Calculated properties

crystal & space group & theory & result \\
\hline
Sb4Se3S3 & P21/m & PBEsol, with HSE06's band energies & momentum scattering time of holes 11 fs; abs(S) at n_h = 10¹⁸ cm⁻³ (same model) 510 μV/K; hole density-of-states effective mass (HSE06 bands) 1.85 mₑ; weighted hole mobility μ(m*_DOS/m_e)^(3/2) 38 cm2/V·s \\
PbCd2SiP4 & I-4 & PBEsol, with HSE06's band energies & momentum scattering time of holes 47 fs; abs(S) at n_h = 10¹⁸ cm⁻³ (same model) 480 μV/K; hole density-of-states effective mass (HSE06 bands) 0.86 mₑ; weighted mobility of holes 87 cm2/V·s; in-plane hole mobility (ab plane of a tetragonal, trigonal or hexagonal crystal) 100 cm2/V·s \\
zinc blende ZnSe & F-43m & PBEsol, with HSE06's band energies & momentum scattering time of holes 31 fs; mobility of holes along the most favourable axis, computed using full matrix elements 81 cm2/V·s; abs(S) at n_h = 10¹⁸ cm⁻³ (same model) 450 μV/K; hole density-of-states effective mass (HSE06 bands) 0.99 mₑ; weighted electron mobility μ(m*_DOS/m_e)^(3/2) 37 cm2/V·s; weighted hole mobility μ(m*_DOS/m_e)^(3/2) 81 cm2/V·s \\